Simulation summary

aluminum molybdenum oxide AlMoO3 (P63/mmc) by r2SCAN+U => maximum atomic magnetic moment μ_max 1.79 μ_B, spontaneous magnetization 0.00 T, energetic preference for ferromagnetism over the lowest-lying alternative ordering -81 meV per magnetic atom
LiBa3RuIrO9 (21-30) surface (P63mc) by r²SCAN => E_surf 0.78 J m⁻²
PH4Br (P4/nmm) by r2SCAN+rVV10 => modulus of rigidity (G) 12 GPa, E 30 GPa
Li6Cu5AuAs2OCl2 (P4/mmm) by r²SCAN => formation energy -0.97 eV/atom
AlBN2 (P21) by r²SCAN => theoretical density 3.04 g/cm³, formation energy ΔEcp relative to the most competing phases 151 meV/atom, cohesive energy 6.19 eV/atom
hafnium ruthenium tantalum oxide HfRuTaO7 (P21/c) by r2SCAN+rVV10 => formation energy -2.59 eV/atom
Bi5Fe7O18 (C2), (20-1) surface by r²SCAN => E_surf 0.70 J m⁻²
NpBN (Cmcm), no spin by r²SCAN => modulus of rigidity (G) 127 GPa, E 322 GPa
lutetium titanium nitride Lu4TiN5 (I4/m) by r²SCAN => calculated energy gap 0.00 eV
ZnB4Sb3 (P1) by r2SCAN+rVV10 => volume per atom 18.0 Å³/atom
lanthanum aluminum oxide LaAlO3 (C2/c) by r²SCAN => formation energy -3.57 eV/atom; vs expt.: LaAlO3 (perovskite, R-3c): formation enthalpy -1801.6 kJ/mol, or -3.7345 eV/atom (298 K)
lithium manganese vanadium oxide Li6MnV2O6 (P-3m1) by r2SCAN+U => calculated energy gap 2.13 eV
BaSrVWO6 (R-3m) by HSE06 => maximum atomic magnetic moment μ_max 2.01 μ_B, spontaneous magnetization 0.00 T, energetic preference for ferromagnetism over the lowest-lying alternative ordering -87 meV per magnetic atom
Li3PO4 (Pnma), (100) surface by r²SCAN => E_surf 0.59 J m⁻²
palladium gold gallium oxide Pd2AuGaO5 (P-3m1) by r²SCAN => volume per atom 12.1 Å³/atom
FeCoAl2 intermetallic (P4/mmm) by PBEsol => maximum atomic magnetic moment μ_max 0.56 μ_B, spontaneous magnetization 0.13 T, spin polarization ratio at the Fermi energy (absolute value) 64 %, energetic preference for ferromagnetism over the lowest-lying alternative ordering 7 meV per magnetic atom